Relaxed structures from a DFT study of interstitial C near the interface of Al2O3 on 4H-SiC(0001)

They can include metastable forms and reference structures, such as a clean host or a free molecule. Learned potentials proposed many of the starting structures, and made any amorphous part.

A periodic cell (Al50C76H4O81Si75, charge -1, net moment 1 μB), relaxed in r2SCAN:
286
Lattice="11.0974 0 0 -0.4268 11.0892 0 0.2194 0.2714 24.2736" pbc="T T T"
C 8.172 0.798 0.121
C 0.428 8.239 0.145
C 10.324 3.104 0.215
C 7.312 3.756 0.198
C 4.276 4.455 0.177
C 6.45 6.676 0.222
C 0.033 0.108 0.283
C 5.169 1.535 0.336
C 3.461 7.568 0.343
C 8.649 8.931 0.3
C 5.581 9.67 0.251
C 2.576 10.508 0.349
C 2.207 2.354 0.379
C 1.278 5.276 0.362
C 9.447 6 0.414
Si 6.488 0.288 0.824
Si 8.603 2.527 0.774
Si 5.607 3.289 0.842
Si 4.733 6.204 0.783
Si 1.696 7.056 0.831
Si 6.874 8.425 0.81
Si 0.447 1.853 0.872
Si 7.715 5.466 0.88
Si 0.851 9.921 0.879
Si 8.984 10.693 0.874
Si 3.485 1.102 1.008
Si 2.624 4.08 0.982
Si 10.695 4.764 1.041
Si 9.904 7.723 0.969
Si 3.924 9.254 0.967
C 6.465 0.322 2.749
C 8.595 2.537 2.721
C 4.727 6.241 2.722
C 6.892 8.449 2.735
C 3.467 1.084 2.849
C 0.483 1.819 2.776
C 5.598 3.289 2.755
C 2.607 4.047 2.837
C 7.724 5.487 2.779
C 1.749 6.996 2.757
C 9.881 7.72 2.835
C 3.885 9.239 2.83
C 0.897 9.941 2.779
C 9.012 10.684 2.775
C 10.711 4.76 2.875
Si 1.745 0.575 3.417
Si 9.861 1.318 3.394
Si 6.889 2.048 3.371
Si 3.904 2.815 3.436
Si 8.989 4.25 3.421
Si 6.013 5.013 3.389
Si 3.036 5.779 3.409
Si 0.059 6.496 3.448
Si 8.155 7.217 3.401
Si 5.176 7.965 3.376
Si 2.177 8.714 3.417
Si 10.288 9.454 3.419
Si 7.306 10.177 3.387
Si 4.342 10.94 3.437
Si 0.902 3.527 3.451
C 1.752 0.566 5.309
C 9.863 1.314 5.298
C 6.877 2.046 5.283
C 3.895 2.796 5.321
C 0.906 3.521 5.331
C 9.001 4.257 5.314
C 6.015 5.009 5.291
C 3.035 5.756 5.307
C 0.055 6.483 5.33
C 8.154 7.219 5.299
C 5.17 7.958 5.285
C 2.179 8.699 5.312
C 10.29 9.448 5.309
C 7.302 10.173 5.29
C 4.322 10.926 5.32
Si 6.456 0.319 5.922
Si 3.462 1.064 5.93
Si 0.473 1.795 5.935
Si 8.575 2.535 5.928
Si 5.607 3.284 5.923
Si 2.613 4.026 5.939
Si 10.715 4.753 5.939
Si 7.724 5.496 5.923
Si 4.744 6.239 5.926
Si 1.757 6.975 5.946
Si 9.861 7.718 5.926
Si 6.873 8.45 5.921
Si 3.892 9.191 5.926
Si 0.9 9.929 5.933
Si 9.005 10.675 5.92
C 6.444 0.307 7.806
C 3.459 1.056 7.812
C 0.477 1.786 7.819
C 8.568 2.529 7.819
C 5.606 3.279 7.811
C 2.612 4.013 7.826
C 10.714 4.745 7.823
C 7.731 5.495 7.807
C 4.744 6.231 7.817
C 1.756 6.958 7.83
C 9.861 7.714 7.805
C 6.868 8.444 7.809
C 3.887 9.184 7.821
C 0.905 9.915 7.816
C 9.004 10.67 7.807
Si 8.138 0.798 8.443
Si 5.173 1.549 8.429
Si 2.187 2.285 8.449
Si 10.281 3.011 8.436
Si 4.323 4.504 8.448
Si 9.436 5.992 8.444
Si 8.574 8.94 8.439
Si 10.72 11.142 8.437
Si 7.306 3.785 8.46
Si 1.325 5.232 8.464
Si 6.454 6.717 8.456
Si 3.462 7.457 8.456
Si 0.471 8.186 8.451
Si 5.594 9.671 8.46
Si 2.607 10.42 8.45
C 8.115 0.785 10.34
C 5.17 1.552 10.3
C 10.267 2.99 10.313
C 4.322 4.49 10.345
C 9.45 5.999 10.315
C 6.458 6.706 10.339
C 0.478 8.166 10.341
C 8.568 8.94 10.315
C 10.723 11.121 10.319
C 2.193 2.281 10.358
C 7.311 3.797 10.377
C 1.321 5.206 10.371
C 3.451 7.444 10.352
C 5.582 9.658 10.366
C 2.606 10.422 10.351
Si 0.469 1.766 10.905
Si 8.553 2.508 10.896
Si 5.61 3.263 10.938
Si 8.994 10.655 10.908
Si 6.399 0.295 10.983
Si 3.48 1.058 10.953
Si 2.618 4.002 10.956
Si 10.68 4.726 10.95
Si 7.775 5.542 11.032
Si 4.758 6.223 10.953
Si 1.746 6.922 10.969
Si 9.853 7.72 10.952
Si 6.869 8.424 10.999
Si 3.874 9.164 10.955
Si 0.904 9.885 10.951
H 0.492 1.723 12.38
H 4.729 6.197 12.444
O 10.555 4.639 12.532
O 9.072 10.722 12.542
O 6.173 0.349 12.616
O 3.613 1.126 12.629
O 8.444 2.451 12.556
O 5.585 3.157 12.611
O 2.768 3.992 12.633
O 1.829 6.871 12.627
O 9.743 7.877 12.6
O 6.903 8.284 12.596
O 3.761 9.241 12.604
O 0.895 9.693 12.591
O 7.975 5.702 12.659
Al 4.236 10.806 13.496
Al 3.976 2.827 13.581
Al 8.098 7.401 13.554
Al 6.889 2.323 13.73
Al 9.338 4.053 13.664
Al 2.022 8.455 13.674
Al 10.16 9.401 13.679
Al 9.577 1.012 13.763
Al 2.567 5.372 13.953
O 10.322 2.584 14.166
O 10.49 11.085 14.412
O 7.953 1.007 14.566
O 5.102 1.842 14.643
O 7.708 3.733 14.571
O 8.689 8.87 14.591
O 2.72 10.101 14.595
O 3.926 4.309 14.736
O 2.901 7.031 14.727
O 0.463 8.7 14.717
O 2.054 1.652 14.842
O 1.25 4.511 14.935
Al 1.116 11.017 14.852
O 9.729 5.176 15.05
Al 0.719 2.763 15.065
O 5.146 10.372 15.113
O 7.61 6.779 15.225
Al 7.905 5.088 15.726
Al 6.664 11.133 15.698
Al 0.111 5.452 15.944
Al 3.851 9.517 16.099
Al 8.13 8.354 16.207
Al 4.715 1.289 16.276
Al 4.428 4.307 16.428
Al 2.85 7.089 16.502
Al 0.358 8.559 16.522
O 0.947 6.841 16.575
O 0.627 10.598 16.584
O 11.039 2.321 16.661
O 6.216 4.282 16.738
O 2.277 8.798 16.789
O 7.392 10.008 16.793
O 6.392 1.29 16.891
O 4.514 7.933 16.908
O 9.711 8.465 17.085
O 3.468 11.014 17.051
O 4.018 2.683 17.151
O 3.201 5.422 17.201
O 8.825 4.995 17.326
Al 0.314 0.851 17.54
O 0.3 4.656 17.576
Al 6.86 2.871 17.699
Al 10.032 3.505 17.743
O 7.254 7.422 17.686
Al 1.932 10.257 17.884
O 8.551 2.525 18.017
Al 1.845 5.059 18.345
O 1.892 0.902 18.43
Al 8.53 6.398 18.357
Al 5.653 7.8 18.364
Al 7.023 10.44 18.515
O 9.736 11.223 18.531
Al 3.238 2.03 18.606
O 0.525 9.061 18.641
O 5.455 9.648 18.669
Al 9.828 9.086 18.895
O 2.306 3.464 19.163
O 10.59 2.661 19.289
O 6.133 3.389 19.339
O 2.8 9.532 19.302
Al 9.198 1.413 19.414
O 5.062 6.243 19.358
O 9.696 7.226 19.372
O 8.148 9.447 19.361
O 7.342 0.864 19.521
O 4.542 1.114 19.513
O 1.684 6.365 19.53
Al 4.241 10.416 19.658
O 7.984 5.508 19.779
Al 6.325 5.065 19.946
Al 1.555 8.301 19.895
Al 0.965 2.848 20.19
Al 5.965 1.977 20.446
O 6.399 8.135 20.362
Al 9.375 6.29 20.905
Al 4.118 6.722 20.884
O 9.962 9.521 20.943
O 1.536 1.37 21.05
Al 8.139 9.072 21.128
O 9.66 1.014 21.166
O 0.679 4.245 21.19
O 2.631 7.689 21.234
Al 1.534 5.919 21.41
C 5.617 7.854 21.444
O 4.294 10.182 21.409
O 3.358 5.259 21.537
O 1.133 9.572 21.496
Al 10.814 11.129 21.464
O 4.476 2.484 21.632
O -0.06 6.957 21.59
O 7.264 2.289 21.78
O 6.393 5.034 21.794
O 8.271 7.337 21.802
O 7.102 10.348 21.924
O 9.258 4.701 21.989
Al 2.988 1.443 22.131
Al 2.795 9.362 22.164
Al 8.299 0.842 22.358
Al 10.865 8.597 22.443
Al 7.672 3.919 22.489
Al 4.006 4.01 22.614
Al 6.776 6.746 22.557
Al 5.572 9.549 22.582
Al 10.854 4.242 22.724
O 0.29 0.425 23.134
O 2.736 11.013 23.115
O 2.623 2.832 23.179
O 1.179 5.362 23.209
O 9.259 9.196 23.167
O 3.817 8.414 23.264
H 5.369 1.779 23.516
H 9.703 6.313 23.599

A periodic cell (Al50C76H4O81Si75, charge -1, net moment 1 μB), relaxed in r2SCAN:
286
Lattice="11.0974 0 0 -0.4268 11.0892 0 0.2194 0.2714 24.2736" pbc="T T T"
C 0.529 8.272 0.07
C 8.192 0.85 0.185
C 10.317 3.123 0.211
C 7.306 3.783 0.205
C 4.28 4.47 0.184
C 6.437 6.708 0.163
C 5.595 9.722 0.249
C 0.021 0.124 0.305
C 5.182 1.56 0.34
C 8.652 8.935 0.304
C 2.613 10.501 0.341
C 2.221 2.354 0.361
C 1.275 5.276 0.362
C 9.458 6.021 0.397
C 3.465 7.547 0.416
Si 8.599 2.569 0.803
Si 5.607 3.314 0.85
Si 7.701 5.505 0.844
Si 4.746 6.208 0.798
Si 6.859 8.436 0.796
Si 6.502 0.33 0.854
Si 0.455 1.879 0.857
Si 1.729 7.026 0.904
Si 9.923 7.735 0.946
Si 0.873 9.97 0.895
Si 8.981 10.717 0.902
Si 3.5 1.115 0.999
Si 2.635 4.08 0.969
Si 10.694 4.774 1.04
Si 3.957 9.252 0.968
C 8.596 2.561 2.74
C 4.735 6.247 2.736
C 6.887 8.462 2.728
C 6.468 0.342 2.769
C 3.472 1.089 2.843
C 0.484 1.829 2.767
C 5.6 3.302 2.763
C 2.606 4.054 2.832
C 7.724 5.509 2.76
C 1.741 6.999 2.794
C 9.903 7.734 2.812
C 3.896 9.248 2.833
C 0.901 9.952 2.778
C 9.005 10.685 2.79
C 10.71 4.771 2.875
Si 1.751 0.592 3.416
Si 9.86 1.331 3.396
Si 6.891 2.067 3.385
Si 3.907 2.824 3.435
Si 0.903 3.537 3.449
Si 8.987 4.272 3.422
Si 6.02 5.026 3.394
Si 3.045 5.778 3.419
Si 8.157 7.232 3.384
Si 5.181 7.971 3.385
Si 2.188 8.724 3.424
Si 10.289 9.465 3.423
Si 7.3 10.186 3.397
Si 4.345 10.95 3.445
Si 0.055 6.5 3.463
C 1.753 0.576 5.306
C 9.865 1.323 5.299
C 6.879 2.057 5.292
C 3.896 2.804 5.321
C 0.906 3.53 5.33
C 9.002 4.271 5.314
C 6.021 5.019 5.295
C 3.038 5.762 5.313
C 0.052 6.491 5.337
C 8.16 7.232 5.288
C 5.173 7.967 5.291
C 2.182 8.709 5.314
C 10.295 9.455 5.309
C 7.301 10.181 5.296
C 4.323 10.935 5.325
Si 6.457 0.329 5.927
Si 3.464 1.073 5.933
Si 0.475 1.803 5.937
Si 8.577 2.547 5.93
Si 5.609 3.294 5.927
Si 2.614 4.032 5.941
Si 10.715 4.761 5.943
Si 7.728 5.509 5.924
Si 4.748 6.247 5.931
Si 1.76 6.983 5.949
Si 9.862 7.727 5.93
Si 6.877 8.458 5.923
Si 3.896 9.201 5.933
Si 0.904 9.938 5.935
Si 9.007 10.684 5.922
C 6.447 0.316 7.808
C 3.461 1.062 7.813
C 0.48 1.793 7.82
C 8.572 2.538 7.818
C 5.608 3.287 7.813
C 2.613 4.019 7.827
C 10.716 4.751 7.825
C 7.734 5.505 7.807
C 4.745 6.238 7.819
C 1.758 6.966 7.83
C 9.862 7.722 7.805
C 6.872 8.451 7.809
C 3.889 9.192 7.824
C 0.907 9.923 7.816
C 9.007 10.676 7.807
Si 8.142 0.806 8.443
Si 5.175 1.556 8.43
Si 10.284 3.017 8.439
Si 4.325 4.511 8.45
Si 9.438 5.999 8.446
Si 0.472 8.193 8.45
Si 8.576 8.946 8.441
Si 10.722 11.149 8.44
Si 2.19 2.292 8.452
Si 7.31 3.793 8.459
Si 1.326 5.238 8.464
Si 6.456 6.724 8.458
Si 3.464 7.465 8.46
Si 5.599 9.679 8.462
Si 2.608 10.428 8.455
C 8.12 0.79 10.336
C 5.172 1.558 10.299
C 10.271 2.993 10.316
C 4.324 4.496 10.346
C 9.452 6.004 10.315
C 6.459 6.712 10.339
C 0.477 8.171 10.336
C 8.57 8.944 10.316
C 10.726 11.125 10.322
C 2.196 2.286 10.358
C 7.316 3.802 10.373
C 1.322 5.211 10.369
C 3.453 7.452 10.354
C 5.589 9.666 10.364
C 2.606 10.428 10.356
Si 0.473 1.769 10.909
Si 8.556 2.51 10.899
Si 5.615 3.27 10.932
Si 8.996 10.659 10.909
Si 6.406 0.304 10.98
Si 3.483 1.065 10.957
Si 2.619 4.008 10.956
Si 10.682 4.73 10.951
Si 7.776 5.546 11.03
Si 4.759 6.23 10.955
Si 1.745 6.93 10.964
Si 9.854 7.723 10.954
Si 6.871 8.428 11.002
Si 3.881 9.174 10.957
Si 0.903 9.885 10.956
H 0.506 1.723 12.382
H 4.73 6.204 12.445
O 10.555 4.642 12.532
O 9.068 10.717 12.542
O 6.188 0.368 12.614
O 3.624 1.135 12.633
O 8.441 2.441 12.556
O 5.597 3.168 12.601
O 2.763 3.994 12.633
O 1.81 6.879 12.617
O 9.742 7.874 12.603
O 6.905 8.284 12.598
O 3.788 9.261 12.6
O 0.881 9.674 12.594
O 7.97 5.704 12.654
Al 4.251 10.813 13.486
Al 4.005 2.848 13.565
Al 8.096 7.386 13.553
Al 6.891 2.305 13.736
Al 9.351 4.033 13.667
Al 1.971 8.438 13.687
Al 10.146 9.396 13.686
Al 9.569 0.998 13.773
Al 2.552 5.356 13.967
O 10.332 2.566 14.144
O 10.471 11.069 14.425
O 7.953 0.986 14.583
O 5.123 1.866 14.634
O 7.718 3.72 14.567
O 8.679 8.857 14.597
O 2.687 10.059 14.592
O 3.95 4.323 14.713
O 2.834 7.024 14.729
O 0.439 8.71 14.749
O 2.032 1.62 14.861
Al 1.087 10.998 14.895
O 1.256 4.491 14.967
Al 0.71 2.739 15.076
O 9.752 5.143 15.055
O 5.132 10.396 15.114
O 7.633 6.749 15.226
Al 7.935 5.055 15.736
Al 6.666 11.124 15.737
Al 0.113 5.432 15.99
Al 3.795 9.537 16.055
Al 8.133 8.331 16.206
Al 4.728 1.299 16.264
Al 4.466 4.294 16.402
Al 2.787 7.088 16.499
O 10.987 2.301 16.647
O 0.913 6.853 16.596
Al 0.333 8.581 16.566
O 0.582 10.59 16.628
O 6.244 4.265 16.782
O 4.477 7.93 16.771
O 7.378 9.966 16.822
O 6.396 1.291 16.893
O 2.257 8.807 16.877
O 3.419 11.039 16.98
O 4.002 2.692 17.11
O 9.687 8.463 17.126
O 3.243 5.419 17.159
O 8.894 4.999 17.321
Al 0.239 0.853 17.605
O 0.375 4.635 17.63
O 7.222 7.384 17.657
Al 6.835 2.829 17.792
Al 10.065 3.497 17.763
Al 1.949 10.336 17.89
O 8.553 2.576 18.094
Al 5.574 7.766 18.163
O 1.844 0.934 18.429
Al 1.969 4.966 18.353
Al 8.479 6.352 18.36
O 9.622 11.143 18.534
Al 3.268 1.986 18.578
Al 7.042 10.343 18.572
O 0.464 9.097 18.741
O 5.469 9.535 18.69
Al 9.745 9.018 18.951
O 10.687 2.549 19.219
O 2.373 3.414 19.201
O 4.527 1.059 19.396
Al 9.169 1.401 19.413
O 6.088 3.297 19.404
O 5.132 6.343 19.356
O 9.665 7.151 19.366
O 2.743 9.769 19.422
O 7.396 0.787 19.502
O 8.006 9.243 19.511
O 2.129 6.244 19.561
O 7.895 5.46 19.76
Al 4.349 10.301 19.867
Al 6.235 4.997 19.953
Al 1.482 8.769 20.113
Al 1.006 2.818 20.203
Al 5.884 1.746 20.546
Al 3.707 6.779 20.502
O 4.454 8.459 20.731
Al 9.232 6.253 20.895
O 9.929 9.523 20.941
O 9.747 1.126 21.148
O 1.566 1.363 21.121
O 0.645 4.249 21.169
Al 8.189 9.127 21.312
Al 1.467 5.939 21.448
O 2.175 7.697 21.385
O 4.904 11.103 21.395
Al 10.832 11.2 21.497
O 4.469 2.562 21.599
O 3.371 5.397 21.597
O 10.849 6.878 21.633
C 5.542 8.268 21.608
O 0.992 9.729 21.607
O 8.072 7.344 21.68
O 7.301 2.311 21.81
O 6.274 5.039 21.797
O 9.186 4.698 21.985
Al 3.122 1.407 22.096
O 7.391 10.513 22.063
Al 8.462 1.02 22.423
Al 6.523 6.825 22.426
Al 10.71 8.53 22.375
Al 7.593 3.954 22.489
Al 5.752 10.004 22.536
Al 4.043 4.084 22.572
Al 10.796 4.267 22.703
Al 2.233 9.062 22.743
O 2.755 10.894 23.079
O 11.09 0.383 23.178
O 2.684 2.79 23.176
O 1.144 5.37 23.216
O 9.195 9.025 23.169
O 3.639 8.213 23.298
H 5.4 1.809 23.518
H 9.712 6.315 23.581

A periodic cell (Al50C76H4O81Si75, charge -1, net moment 1 μB), relaxed in r2SCAN:
286
Lattice="11.0974 0 0 -0.4268 11.0892 0 0.2194 0.2714 24.2736" pbc="T T T"
C 8.182 0.819 0.175
C 10.318 3.054 0.235
C 7.313 3.739 0.217
C 4.269 4.424 0.159
C 6.452 6.645 0.224
C 0.392 8.198 0.175
C 5.547 9.702 0.238
C 0.03 0.06 0.299
C 5.161 1.516 0.337
C 2.221 2.299 0.342
C 3.405 7.507 0.294
C 8.617 8.903 0.258
C 1.276 5.209 0.363
C 9.437 5.962 0.419
C 2.555 10.446 0.354
Si 4.717 6.179 0.75
Si 8.6 2.524 0.824
Si 5.598 3.273 0.839
Si 1.669 7.008 0.844
Si 6.838 8.405 0.762
Si 6.483 0.295 0.856
Si 0.458 1.811 0.861
Si 7.705 5.449 0.9
Si 3.899 9.204 0.933
Si 0.841 9.868 0.896
Si 8.975 10.668 0.874
Si 3.474 1.052 1.003
Si 2.627 4.029 0.972
Si 10.686 4.728 1.038
Si 9.875 7.692 0.964
C 4.713 6.215 2.707
C 6.873 8.436 2.711
C 6.457 0.308 2.764
C 3.461 1.047 2.845
C 0.482 1.786 2.768
C 8.589 2.524 2.751
C 5.59 3.266 2.755
C 2.603 4.007 2.83
C 7.714 5.467 2.793
C 1.722 6.954 2.767
C 9.856 7.697 2.834
C 3.872 9.191 2.804
C 0.886 9.908 2.791
C 9.001 10.654 2.773
C 10.702 4.731 2.876
Si 1.74 0.542 3.42
Si 9.857 1.293 3.395
Si 6.88 2.033 3.385
Si 3.899 2.782 3.434
Si 0.896 3.499 3.447
Si 8.982 4.236 3.437
Si 5.999 4.994 3.387
Si 3.025 5.747 3.401
Si 8.134 7.203 3.398
Si 5.165 7.935 3.364
Si 2.164 8.676 3.414
Si 10.276 9.426 3.424
Si 7.295 10.152 3.386
Si 4.33 10.901 3.428
Si 0.037 6.47 3.452
C 1.746 0.547 5.312
C 9.859 1.295 5.3
C 6.87 2.03 5.292
C 3.89 2.773 5.321
C 0.899 3.502 5.33
C 8.995 4.244 5.325
C 6.006 4.993 5.292
C 3.028 5.734 5.304
C 0.041 6.466 5.334
C 8.142 7.207 5.299
C 5.163 7.94 5.28
C 2.173 8.678 5.311
C 10.283 9.43 5.313
C 7.295 10.156 5.29
C 4.314 10.9 5.314
Si 6.448 0.301 5.921
Si 3.457 1.043 5.929
Si 0.469 1.777 5.938
Si 8.571 2.52 5.931
Si 5.6 3.269 5.925
Si 2.608 4.007 5.935
Si 10.709 4.737 5.944
Si 7.715 5.485 5.925
Si 4.736 6.224 5.925
Si 1.75 6.957 5.943
Si 9.851 7.703 5.929
Si 6.864 8.435 5.923
Si 3.886 9.171 5.927
Si 0.896 9.91 5.934
Si 9 10.658 5.923
C 6.44 0.297 7.807
C 3.458 1.045 7.814
C 0.475 1.776 7.823
C 8.568 2.52 7.821
C 5.604 3.272 7.813
C 2.61 4.003 7.823
C 10.712 4.736 7.829
C 7.728 5.489 7.81
C 4.74 6.224 7.819
C 1.753 6.95 7.83
C 9.857 7.706 7.809
C 6.864 8.436 7.814
C 3.883 9.175 7.825
C 0.902 9.904 7.821
C 9.001 10.66 7.81
Si 8.136 0.79 8.443
Si 5.171 1.542 8.429
Si 2.187 2.277 8.45
Si 10.28 3.003 8.441
Si 4.32 4.498 8.445
Si 9.433 5.988 8.447
Si 8.571 8.932 8.445
Si 10.718 11.133 8.44
Si 7.307 3.779 8.458
Si 1.326 5.225 8.46
Si 6.451 6.71 8.461
Si 3.458 7.451 8.461
Si 0.467 8.177 8.454
Si 5.591 9.663 8.464
Si 2.604 10.414 8.457
C 8.116 0.784 10.336
C 5.173 1.555 10.3
C 10.269 2.989 10.323
C 4.322 4.492 10.341
C 9.452 6.005 10.318
C 0.477 8.165 10.349
C 8.569 8.94 10.324
C 10.724 11.118 10.325
C 2.195 2.283 10.36
C 7.319 3.8 10.373
C 1.327 5.209 10.364
C 6.46 6.706 10.35
C 3.451 7.447 10.361
C 5.582 9.658 10.37
C 2.605 10.426 10.364
Si 0.472 1.764 10.909
Si 8.551 2.505 10.899
Si 5.618 3.271 10.925
Si 10.69 4.733 10.94
Si 8.993 10.659 10.915
Si 6.403 0.299 10.982
Si 3.486 1.069 10.963
Si 2.619 4.007 10.953
Si 7.783 5.543 11.039
Si 4.757 6.222 10.955
Si 1.746 6.923 10.973
Si 9.853 7.725 10.97
Si 6.869 8.426 11.006
Si 3.875 9.17 10.967
Si 0.902 9.882 10.959
H 0.506 1.716 12.382
H 4.723 6.194 12.447
O 10.595 4.686 12.523
O 9.068 10.742 12.549
O 6.184 0.355 12.612
O 3.636 1.163 12.638
O 8.43 2.44 12.557
O 5.61 3.208 12.594
O 2.765 4.023 12.633
O 1.822 6.878 12.637
O 9.745 7.905 12.625
O 6.91 8.291 12.605
O 3.764 9.267 12.617
O 0.879 9.676 12.602
O 8.008 5.706 12.669
Al 4.253 10.84 13.479
Al 4.011 2.917 13.564
Al 8.118 7.44 13.568
Al 9.571 1.069 13.746
Al 9.364 4.142 13.656
Al 1.985 8.502 13.696
Al 10.168 9.453 13.706
Al 6.913 2.372 13.754
Al 2.549 5.446 13.931
O 10.333 2.649 14.112
O 10.494 11.149 14.396
O 7.973 1.035 14.603
O 5.156 1.966 14.621
O 7.756 3.782 14.582
O 8.697 8.928 14.628
O 2.708 10.165 14.593
O 3.953 4.429 14.709
O 2.865 7.113 14.726
O 0.457 8.783 14.804
O 2.047 1.723 14.852
Al 1.095 11.099 14.897
Al 0.71 2.834 15.04
O 1.267 4.584 14.964
O 9.775 5.272 15.025
O 5.167 10.474 15.128
O 7.618 6.832 15.234
Al 7.947 5.149 15.728
Al 6.708 11.182 15.784
Al 0.132 5.521 15.991
Al 3.824 9.64 16.053
Al 4.779 1.414 16.238
Al 8.151 8.392 16.234
Al 4.482 4.438 16.392
Al 2.827 7.194 16.484
O 10.961 2.414 16.601
O 0.976 6.916 16.639
O 0.566 10.736 16.636
O 6.28 4.402 16.726
Al 0.347 8.636 16.652
O 4.525 8.031 16.792
O 2.305 8.922 16.845
O 6.44 1.413 16.87
O 7.378 10.018 16.911
O 3.472 11.166 16.976
O 4.078 2.822 17.087
O 3.266 5.554 17.23
O 9.686 8.409 17.184
O 8.944 5.088 17.289
Al 0.225 1.018 17.636
Al 6.897 2.967 17.689
Al 10.08 3.585 17.745
O 0.384 4.722 17.652
O 7.289 7.45 17.703
Al 1.93 10.506 17.815
O 8.579 2.658 18.121
Al 5.625 7.787 18.165
Al 8.681 6.512 18.334
O 1.886 1.155 18.365
Al 1.934 5.151 18.407
Al 3.341 2.154 18.541
O 0.569 9.068 18.632
O 9.655 11.196 18.567
Al 7.145 10.292 18.712
O 5.526 9.506 18.868
O 10.757 2.525 19.138
Al 9.9 9.056 19.133
O 2.438 3.563 19.201
O 6.202 3.454 19.321
O 5.277 6.34 19.316
O 2.698 10.058 19.299
O 4.673 1.24 19.36
Al 9.184 1.454 19.416
O 9.879 7.194 19.425
O 7.403 0.821 19.519
Al 4.303 10.533 19.645
O 8.145 5.505 19.706
O 1.894 6.426 19.701
O 8.147 9.239 19.671
Al 1.813 8.522 19.838
Al 6.497 5.101 19.941
Al 1.103 2.743 20.108
Al 6.011 2.033 20.421
O 3.452 8.236 20.58
Al 4.138 6.678 20.706
Al 9.499 6.186 20.892
O 10.188 9.637 20.982
O 1.625 1.28 21.054
O 9.752 1.245 21.182
O 0.698 4.098 21.159
Al 1.495 5.736 21.442
O 4.312 10.761 21.436
O 3.351 5.319 21.542
Al 8.104 9.014 21.534
O 1.393 9.124 21.514
Al 10.781 11.285 21.473
O 4.542 2.533 21.57
O -0.001 6.807 21.69
O 5.479 7.215 21.71
O 7.31 2.34 21.764
O 6.513 4.99 21.756
O 8.393 7.171 21.774
C 6.074 8.475 21.773
O 9.322 4.585 21.974
O 7.292 10.653 21.977
Al 3.207 1.286 22.064
Al 3.064 9.307 22.081
Al 8.436 1.063 22.421
Al -0.086 8.544 22.435
Al 7.716 3.923 22.51
Al 5.703 10.119 22.531
Al 3.997 3.993 22.593
Al 6.902 6.704 22.564
Al 10.876 4.096 22.721
O 0.255 0.275 23.149
O 2.727 2.685 23.147
O 9.228 9.096 23.107
O 2.728 10.877 23.136
O 1.233 5.17 23.215
O 3.449 8.008 23.155
H 5.385 1.779 23.514
H 9.7 6.27 23.603
